## RaCo₂N₂ (I4/mcm)
r²SCAN results
largest spin moment within a sphere: 0.70 μB

## Mn₆CN (R-3)
r²SCAN results
largest spin moment within a sphere: 3.13 μB

## Rb₂Li₂NpSe₄ (C2/m)
r²SCAN+rVV10 results
largest spin moment within a sphere: 3.05 μB

## LaTiSi (P4/nmm)
r²SCAN results
largest spin moment within a sphere: 0.82 μB

## NiSeO2 (P1)
r²SCAN+U results
largest spin moment within a sphere: 1.60 μB

## Nb₅V₃S₂₀ (Cm)
r²SCAN+rVV10 results
largest spin moment within a sphere: 1.52 μB

## Na₃YU₂Te₆ (C2/m)
r²SCAN+rVV10 results
largest spin moment within a sphere: 2.78 μB

## Ba₂Gd(BO₃)₂Cl (P2₁/m)
r²SCAN results
largest spin moment within a sphere: 6.86 μB

## TaFeIrGa (F-43m)
r²SCAN results
largest spin moment within a sphere: 2.09 μB

## CaV₅O₇ (P2₁/m)
r²SCAN+U results
largest spin moment within a sphere: 2.09 μB
best other order less best altermagnet: -7.6 meV per magnetic atom

## LiSrFeF6 (P21/c)
r²SCAN+U results
largest spin moment within a sphere: 4.06 μB
best other order less best altermagnet: -0.3 meV per magnetic atom

## CrCl2 (Pnnm)
r²SCAN+U results
largest spin moment within a sphere: 3.44 μB
best other order less best altermagnet: -8.6 meV per magnetic atom
experimental value: ordered moment = 3.68 μB (for Cr, 4.2 K)

## ScCr₂C₂ (Fddd)
r²SCAN results
largest spin moment within a sphere: 0.79 μB

## manganese difluoride (Pa-3)
r²SCAN+U results
largest spin moment within a sphere: 4.30 μB
mean spin splitting in the top 1 eV of filled states: 0.013 eV
mean spin splitting in the bottom 1 eV of empty states: 0.008 eV
best other order less best altermagnet: 0.1 meV per magnetic atom
experimental value: MnF2 (rutile, P42/mnm): ordered moment = 5 μB (for Mn)

## CaLaFeO₄ (I4mm)
r²SCAN+U results
largest spin moment within a sphere: 3.84 μB

## Mg₅CrS₆ (C2/m)
r²SCAN results
largest spin moment within a sphere: 3.44 μB

## TiVRu2 (Fm-3m)
r²SCAN results
largest spin moment within a sphere: 0.67 μB

## Ta4Fe7Ge6 (Im-3m)
r²SCAN results
largest spin moment within a sphere: 2.19 μB

## TaCoPd (Cmcm)
r²SCAN results
largest spin moment within a sphere: 1.32 μB

## Rb₂CoCrSe₄ (Fddd)
r²SCAN+rVV10 results
largest spin moment within a sphere: 2.25 μB

## CuMgP2O7 (P-1)
r²SCAN+U results
largest spin moment within a sphere: 0.76 μB

## CoRh₁₂Ir₃ (P4/mmm)
r²SCAN results
largest spin moment within a sphere: 2.19 μB

## Ba₂AlRuO₆ (R-3m)
r²SCAN results
largest spin moment within a sphere: 1.48 μB

## CsUIrS₃ (Cmcm)
r²SCAN+rVV10 results
largest spin moment within a sphere: 1.39 μB

## Ti5VSe10 (P-1)
r²SCAN results
largest spin moment within a sphere: 2.21 μB

## Cs₂LaNp₃O₁₂ (C2/m)
r²SCAN+U results
largest spin moment within a sphere: 0.96 μB
mean spin splitting in the top 1 eV of filled states: 0.016 eV
mean spin splitting in the bottom 1 eV of empty states: 0.019 eV
best other order less best altermagnet: -0.1 meV per magnetic atom

## EuTa₂O₆ (Pnma)
r²SCAN results
largest spin moment within a sphere: 6.62 μB
best other order less best altermagnet: -5.5 meV per magnetic atom

## Sc₁₂Mg₃Zr (P4/mmm)
r²SCAN results
largest spin moment within a sphere: 0.54 μB

## GdAuPb (F-43m)
r²SCAN results
largest spin moment within a sphere: 7.08 μB

## CaSc₄ (I4/mmm)
r²SCAN results
largest spin moment within a sphere: 0.62 μB

## ThCrB₄ (Pbam)
r²SCAN results
largest spin moment within a sphere: 1.46 μB
mean spin splitting in the top 1 eV of filled states: 0.037 eV
mean spin splitting in the bottom 1 eV of empty states: 0.037 eV
largest spin polarisation of a current: 9 %
best other order less best altermagnet: 1.6 meV per magnetic atom

## KCu₂MoBr₈ (P-1)
r²SCAN+U+rVV10 results
largest spin moment within a sphere: 2.30 μB